{"compound": "scheelite-type MoBaO4", "space_group": "No. 88", "method": "AM05", "isotropic shear modulus [GPa]": 23.8, "E_iso [GPa]": 62.7, "Poisson's ratio (polycrystalline average)": 0.318, "elastic stiffness constant C11 [GPa]": 90.5, "elastic stiffness constant C12 [GPa]": 49.3, "elastic stiffness constant C13 [GPa]": 40.5}
{"compound": "KAg2SbS4", "space_group": "I-42m", "method": "LAK", "formation energy per atom [eV per atom]": -0.6}
{"compound": "EuB6", "space_group": "Pm-3m", "method": "B3LYP", "bulk modulus [GPa]": 150, "measured": "bulk modulus 157 GPa (single crystal, 298 K, X-ray compression)"}
{"compound": "goslarite (ZnSO4·7H2O)", "method": "optB88-vdW", "lattice constant a [Å]": 6.696, "b [Å]": 11.849, "lattice parameter c [Å]": 11.983}